Computed values

Within r2SCAN molecular dynamics, the recoil ejection of ZnCl from the surface of initially bare amorphous InGaZnO4, then modified (O replaced by 2 Cl: 0.9 per nm²) (kick along the outward normal to the group ZnCl as a whole with ligands that it shared with its neighbours, which has 2 Zn-O, 1 Zn-Cl and 1 Cl-Zn bonds to the surface and whose Zn lies 1.37 Å below the highest atom, 1.16 nm² cell at 0 K, one trajectory after a recoil of 12.04 eV) (remark: a learned potential made the glass) is found to have a kinetic energy of ZnCl along the surface normal at t = 92.63 fs of 3.61 eV, a kinetic energy of ZnCl along the surface normal at t = 113.88 fs of 2.52 eV, a kinetic energy of ZnCl along the surface normal at t = 138.23 fs of 1.83 eV and a kinetic energy of ZnCl along the surface normal at t = 167.68 fs of 1.52 eV.